DFT-r2SCAN predicts that boron nitride (F-43m, no. 216) (tensile loading in the [100] direction, uniaxial stress state) (remark: past the first instability in r2SCAN) has a shortest interatomic distance d(B–N) at the highest stress for pairs that were neighbours before straining of 1.84 angstrom and a maximum B–N bond length at peak stress (bonds as defined in the unstrained crystal) of 1.84 angstrom.